Simulation summary

[r2SCAN meta-GGA] EuGe2-type CaSi2 (P-3m1), (11-22)-oriented surface: work function = 3.44 eV
[r2SCAN meta-GGA] orthorhombic SmPtGe2 (Immm), (1 0 5)-oriented surface: work function = 4.00 eV
[r2SCAN meta-GGA] orthorhombic MnFeGa (Pnma), (1 0 1)-oriented surface: work function = 4.23 eV
[r2SCAN meta-GGA] Zr2Ir (I4/mcm), (110) surface: work function = 3.39 eV
[r2SCAN meta-GGA] trigonal Mg2Rh3Bi (P-3m1), (01-11)-oriented surface: work function = 4.06 eV
[r2SCAN meta-GGA] trigonal Sc3ZnGa2 (P-3m1), (11-20)-oriented surface: work function = 3.98 eV
[r2SCAN meta-GGA] MnCo3Ge2 (P-3m1), (0001) surface: work function = 4.34 eV
[r2SCAN meta-GGA] cubic NiSn2 (Fm-3m), (1 1 0)-oriented surface, no spin: work function = 4.48 eV
[r2SCAN meta-GGA] KSbO3-type Bi3Ru3O11, (1 1 1)-oriented surface: work function = 5.21 eV
[r2SCAN meta-GGA] rhombohedral Ta5Ga2C3 (R-3m), (01-12)-oriented surface: work function = 3.89 eV
[r2SCAN meta-GGA] D019 Co3Pt (P63/mmc), (10-11) surface: work function = 4.48 eV
[DFT (PBEsol)] tetragonal La3Ge (P42/n), (0 0 1)-oriented surface: work function = 2.95 eV
[r2SCAN meta-GGA] Fe13Co2 (C2/m), (20-1) surface: work function = 3.96 eV
[r2SCAN meta-GGA] tetragonal CoBe3 (I4/mmm), (2 1 3)-oriented surface: work function = 4.63 eV
[r2SCAN meta-GGA] orthorhombic Mo5B6 (Cmmm), (1 3 1)-oriented surface: work function = 4.78 eV
[r2SCAN meta-GGA] orthorhombic Th3Si4 (Immm), (1 0 1)-oriented surface: work function = 3.38 eV
[r2SCAN meta-GGA] tetragonal Ti2PdCu2 (P4/nmm), (1 1 0)-oriented surface: work function = 4.52 eV
[r2SCAN+rVV10] tetragonal La2ZnSb4 (P-4m2), (1 1 0)-oriented surface: work function = 4.02 eV
[r2SCAN meta-GGA] monoclinic HfZr4C4 (C2/m), (0 0 1)-oriented surface: work function = 3.10 eV
[r2SCAN meta-GGA] cubic Zr6Cu7Zn16 (Fm-3m), (1 0 0)-oriented surface: work function = 3.95 eV
[r2SCAN meta-GGA] cubic La3Tl (Pm-3m), (1 1 0)-oriented surface: work function = 2.80 eV
[r2SCAN meta-GGA] tetragonal FeIrO4 (I41md), (1 1 0)-oriented surface: work function = 6.39 eV
[r2SCAN meta-GGA] Sc4Pt7Si2 (Pbam), (100) surface: work function = 4.16 eV
[r2SCAN meta-GGA] monoclinic Zr2TiC2 (C2/m), (0 0 1)-oriented surface: work function = 2.86 eV
[r2SCAN meta-GGA] D022-TiGa3, (1 1 0)-oriented surface: work function = 4.23 eV
[r2SCAN meta-GGA] tetragonal TaCo4Be3 (P4/mmm), (1 1 3)-oriented surface, no spin: work function = 4.60 eV
[r2SCAN meta-GGA] rhombohedral Nd2Fe15Al2 (R-3m), (10-11)-oriented surface: work function = 3.57 eV
[DFT (PBEsol)] Pt2Si3 (P63/mmc), (10-10) surface: work function = 4.84 eV
[r2SCAN+rVV10] TmPd2Sn (Fm-3m), (111) surface: work function = 4.63 eV
[r2SCAN meta-GGA] orthorhombic Ti2Sn3 (Cmce), (1 0 1)-oriented surface: work function = 4.31 eV
[r2SCAN meta-GGA] orthorhombic V6Mo5Al (Immm), (1 0 0)-oriented surface: work function = 4.69 eV
[r2SCAN meta-GGA] tetragonal Ti5CuSb2 (I4/mcm), (1 1 0)-oriented surface: work function = 4.19 eV